{"compound": "In-Zn-O in the amorphous phase (In:Zn at. ratio 1:5)", "system": "11 O atoms (those within 4 Å of the defect) at an O vacancy holding one H (charge +1; as H on metal; the missing O was bonded to 4 Zn; nearest metals Zn at 1.9 Å, Zn at 2.0 Å, Zn at 2.2 Å, Zn at 2.3 Å and Zn at 2.7 Å)", "method": "DFT (r2SCAN)", "remark": "not checked against measurements; a learned potential made the glass; without the cell's charged background, about 0.2 eV higher per unit of positive charge", "mean O 1s binding energy shift in the initial-state approximation, relative to the same atoms without the defect [eV]": 0.13}
{"compound": "orthorhombic HfO2", "space_group": "No. 29", "system": "Hf-site Mg next to Hf-site Ta, charge 0, spin 1/2, about C1 symmetry, nucleus: Hf with 7 O at 2.02 to 2.26 Å, 2.24 Å from the atom with the most spin", "method": "PBEsol on HSE06 geometries", "remark": "this charge is never the stable one; the electron may be partly the host's own", "Voronoi atomic spin population ρ [electrons]": -0.008}
{"compound": "amorphous InGaZnO4 cooled from the melt at 3 K/ps", "system": "O atom (bonded to 2 In and 1 Ga; 3.15 Å from the defect) at an O vacancy (charge +2; the missing O was bonded to 1 Ga and 2 Zn; nearest metals Zn at 2.2 Å, Ga at 2.7 Å, Zn at 2.8 Å, Zn at 3.0 Å and Ga at 3.5 Å)", "method": "DFT (r2SCAN)", "remark": "such values missed their lab check; a learned potential made the glass; includes a lasting rearrangement of the glass", "¹⁷O quadrupole coupling constant (C_Q) [MHz]": 4.18, "electric field gradient asymmetry parameter": 0.70}
{"compound": "polar o-Hf0.5Zr0.5O2 with 3.12% of the cations replaced by Sr and 1.56% of the O sites left vacant as compensation", "system": "(111) film at +3% biaxial strain, one quasi-random Zr16Hf15SrO63 cell", "method": "r²SCAN+rVV10", "d_polar, anion average, referenced to fluorite sites [angstrom]": 0.239}